Computed values

When L12 TiIr3 [Pm-3m] is calculated with DFT-r2SCAN, the magnetic moment is 0.00 μB per atom.

When Mg1 Mo1 O6 Se1 [P63, No. 173] is calculated with r²SCAN+U, the magnetic moment is 0.00 μB per atom.

When Ba1 Fe4 S5 [C2/m, No. 12] is calculated with DFT-r2SCAN, the magnetic moment is 0.00 μB per atom.

When barium zinc oxide (BaZnO2) [I-42d, No. 122] is calculated with DFT-r2SCAN, the magnetic moment is 0.00 μB per atom.

We ran DFT-r2SCAN on UFeAl [P-62m] and found that its magnetic moment is 0.22 μB per atom.

We ran DFT-r2SCAN on RbMgI2Br [P4/mbm] and found that its magnetic moment is 0.00 μB per atom.

We ran DFT-r2SCAN on Hf2 Zr1 [P6/mmm, No. 191] and found that its magnetic moment is 0.00 μB per atom.

When As1 Cl6 Cs3 [Fm-3m, No. 225] is calculated with r²SCAN+rVV10, the magnetic moment is 0.00 μB per atom.

We ran r²SCAN+rVV10 on I7 S1 Ta3 [P63mc, No. 186] and found that its magnetic moment is 0.00 μB per atom.

We ran DFT-PBE on Pb2InBr5 [I4/mcm] and found that its magnetic moment is 0.00 μB per atom.

When Ga1 Li1 Mg4 O6 [P3112, No. 151] is calculated with DFT-HSE06, the magnetic moment is 0.00 μB per atom.

When Al2 Co1 Zr6 [P-62m, No. 189] is calculated with DFT-r2SCAN (remark: the magnetic order is undecided), the magnetic moment is 0.14 μB per atom.

We ran r²SCAN+rVV10 on Ag1 Li1 S1 [F-43m, No. 216] and found that its magnetic moment is 0.00 μB per atom.

We ran DFT-r2SCAN on ScNb3S6 [P6322] and found that its magnetic moment is 0.00 μB per atom.

When AuIrF6 [P-1] is calculated with DFT-r2SCAN, the magnetic moment is 0.25 μB per atom.

We ran DFT-r2SCAN on Be4 C1 Co1 [Cmcm, No. 63] (remark: the magnetic order is undecided) and found that its magnetic moment is 0.15 μB per atom.

We ran r²SCAN+rVV10 on La6Sn3Br2Cl4 [P3m1] and found that its magnetic moment is 0.00 μB per atom.

We ran r²SCAN+rVV10 on Eu2 Ni1 O4 [I4/mmm, No. 139] (remark: the magnetic order is undecided) and found that its magnetic moment is 2.00 μB per atom.

When Ni4 Rb1 S4 [Cmmm, No. 65] is calculated with r²SCAN+rVV10 (remark: the magnetic order is undecided), the magnetic moment is 0.00 μB per atom.

When Ni1 Rb2 S2 [Immm, No. 71] is calculated with DFT-PBE, the magnetic moment is 0.00 μB per atom.

When HgBr2 [P-3m1] is calculated with r²SCAN+rVV10, the magnetic moment is 0.00 μB per atom.

We ran DFT-r2SCAN on Li1 Na2 P2 Ru2 [I4/mmm, No. 139] and found that its magnetic moment is 0.00 μB per atom.

We ran r²SCAN+rVV10 on Ta2NbCl7 [C2/m] and found that its magnetic moment is 0.00 μB per atom.

When Ca1 Rh2 Si2 [I4/mmm, No. 139] is calculated with DFT-PBE, the magnetic moment is 0.00 μB per atom.

We ran r²SCAN0 on cubic BaF2 [Fm-3m] and found that its magnetic moment is 0.00 μB per atom.

We ran r²SCAN+U on rubidium hexachloroplumbate(IV) (Rb2PbCl6) [Fm-3m, No. 225] and found that its magnetic moment is 0.00 μB per atom.

We ran DFT-r2SCAN on YSiTe3 [P21/c] and found that its magnetic moment is 0.00 μB per atom.

When Cl5 Ti1 Tl2 [Cmmm, No. 65] is calculated with DFT-r2SCAN, the magnetic moment is 0.12 μB per atom.

When Ba1 In1 Li1 P2 [P21/c, No. 14] is calculated with DFT-PBE, the magnetic moment is 0.00 μB per atom.

When F5 Ni1 Rb2 [P4/mmm, No. 123] is calculated with DFT-HSE06, the magnetic moment is 0.00 μB per atom.

When Be1 Ga1 O6 Re1 [P21, No. 4] is calculated with DFT-r2SCAN, the magnetic moment is 0.00 μB per atom.

We ran r²SCAN+U on Ba4Fe4O9 [P2/m] and found that its magnetic moment is 0.00 μB per atom.